Simulation summary

Calculations on Mo2WCo3AlGe2 (space group Pm) with HSE03 yield a computed VBM–CBM gap of 0.00 eV. With DFT-HSE06, we obtain for fluorite-type GeO₂ a computed VBM–CBM gap of 1.21 eV. In experiments on GeO2 (amorphous), the optical gap is 5.6 eV (absorption edge, fused glass). Calculations on InO₄V-III with PBEsol+DMFT yield a computed VBM–CBM gap of 4.04 eV. With WC, we obtain for 6H-SiC (space group P63mc) (+2.25% shear strain between [1-100] and [11-20]) a computed VBM–CBM gap of 1.74 eV. In the lab, unstrained SiC (6H, P63mc) shows a band gap of 3.03 eV. Calculations on CdHg3Te4 (space group I-42m) with DFT-r2SCAN yield a computed VBM–CBM gap of 0.00 eV. With MN12-SX, we obtain for La2Zr2O7 (space group C2/m) a computed VBM–CBM gap of 5.07 eV. With HSE06+D3, we obtain for HgP₂ (space group P6₃/mmc) ((0001) plane strained biaxially by +1%) a computed VBM–CBM gap of 0.47 eV. With TASK, we obtain for Al2PAs (space group P-4m2) a computed VBM–CBM gap of 2.11 eV. With DFT-HSE06, we obtain for Ag2CdZn3Ga2S8 (space group P1) (+3% uniaxial strain along [010], other dimensions held) a computed VBM–CBM gap of 2.59 eV. With DFT-PBEsol, we obtain for Ag12CuIn3 (space group P4/mmm) (-1.2% uniaxial strain along [110]) a computed VBM–CBM gap of 0.00 eV. Calculations on NiTi (space group P31m) (pressure: 8 GPa) with DFT-PBEsol yield a computed VBM–CBM gap of 0.00 eV. In experiments on NiTi (austenite, Pm-3m) at ambient pressure, the band gap is 0 eV (metallic, no gap). With HSE06@PBE, we obtain for AgAlSTe (space group P1) (P1 order with 58% unlike pairs) a computed VBM–CBM gap of 1.92 eV.